Simulation summary

Crystal; Space group; Theory; Theoretical minimum direct band gap [eV]; Reciprocal of the direction-averaged inverse hole effective mass [mₑ]
Li2C2N2SeS; Pm, no. 6; HSE06; 5.269; 1.241